{"compound": "hydroxylated monoclinic HfO2(-111), with 2.3 terminal OH and 2.3 bridging OH per nm²", "system": "Fe atom (in C4FeO4; bonded to 4 C, and to O of the surface) of the adsorbed product of the step Fe(CO)5 → Fe(CO)4* + CO, coverage 0.76 per nm²", "method": "HSE06 ΔSCF on r2SCAN+rVV10 geometries", "remark": "its lab check passed, but had no case like this; its calibration, in a metal, may not carry over; the product may have lower forms; less sure, as electrons probably drifted into a level that the hole pulls down; less sure for a transition metal in a compound", "Fe 2p3/2 BE (vs. E_vac of the adsorbate-free surface, one-point calibration to experiment) [eV]": 714.74}